Simulation summary

Calculations on TaTi3C2Si2 (space group Pmm2) with DFT (PBEsol) yield an average DOS within approximately ±0.2 eV of the Fermi level of 0.552 states/eV per atom.
Calculations on SrGa6 (space group P4/mmm) with DFT (LDA) yield an average DOS within approximately ±0.2 eV of the Fermi level of 0.335 states/eV per atom.